DFT results

compound	case	functional	remark	¹⁷O quadrupole coupling constant (C_Q) [MHz]	asymmetry parameter of the nuclear quadrupole interaction
low-density amorphous structure of InGaZnO<sub>4</sub> at 4.75 grams per cubic centimetre	O atom (bonded to 2 In and 1 Ga; 3.40 Å from the defect) at an O vacancy (charge +2; the missing O was bonded to 3 In and 1 Ga; nearest metals In at 2.0 Å, Ga at 2.2 Å, In at 2.4 Å, In at 2.8 Å and Zn at 3.5 Å)	r2SCAN	such values missed their lab check; a learned potential made the glass	3.76	0.63